[r2SCAN meta-GGA] rhombohedral TlAsTe2 in R3m, rhombohedral: formation energy from the elements = -0.1 eV atom⁻¹
[r²SCAN+rVV10] Rb2KCoH6 in Fm-3m (remark: doubtful: it includes the strain energy of another functional's geometry): formation energy from the elements = -0.3 eV atom⁻¹
[r2SCAN meta-GGA] tetragonal Cu8Cr in I4/mmm, tetragonal: formation energy from the elements = 0.1 eV atom⁻¹
[vdW-DF2] MgZn2S2Se in Imm2 (remark: doubtful: it includes the strain energy of another functional's geometry): formation energy from the elements = -1.1 eV atom⁻¹
[GGA-PBEsol] tetragonal FeCr4Nb5 in P4/mmm, tetragonal: formation energy from the elements = 0.0 eV atom⁻¹
[GGA-PBEsol] monoclinic Zn5Mg3O8 in Pm, monoclinic: formation energy from the elements = -1.9 eV atom⁻¹
[vdW-DF2] BaEuH2Cl2 in Imma: formation energy from the elements = -1.8 eV atom⁻¹
[GGA-PBEsol] Ti3Co2Au3 in P-62m: formation energy from the elements = -0.5 eV atom⁻¹
[SG4] orthorhombic Ti3Zr2N5 in Immm, orthorhombic (remark: doubtful: it includes the strain energy of another functional's geometry): formation energy from the elements = -1.8 eV atom⁻¹
[TPSS] orthorhombic MgSr5Ba3 in Imm2, orthorhombic (remark: doubtful: it includes the strain energy of another functional's geometry): formation energy from the elements = 0.0 eV atom⁻¹
[HSE06 hybrid DFT] Na4InBr5 in I4/m: formation energy from the elements = -1.5 eV atom⁻¹
[GGA-PBEsol] triclinic Sn4Ge4SeSTe6 in P-1, triclinic: formation energy from the elements = -0.2 eV atom⁻¹